First-principles data

Formula & Space group & System & Functional & Density of states within about 0.4 eV of the Fermi level [states/eV per atom] \\
\hline
BaMgAu₂Zn₂ & C2/m & neutral zinc vacancy, 24-atom host supercell & HSE06 & 0.377 \\